Simulation summary

Compound	Symmetry	Method	Volume [A^3/atom]
Al₃Sr₇N₂	No. 65	r2SCAN	29.2
La2Au4Ge3Bi	P-4m2	r2SCAN	22.6
Zn₂HgTeO₆	No. 15	r2SCAN	14.2
C₂₀H₁₀Br₂N₂	No. 15	r²SCAN+rVV10	10.8